Ag substituting for Al at the Σ5 (310)[001] symmetric tilt grain boundary in CsCl-type NiAl, one solute atom per 0.78 nm² by PBEsol (remark: not checked against measurements) → segregation energy from a substitutional site in bulk NiAl (negative if bound) (most stable site) -0.66 eV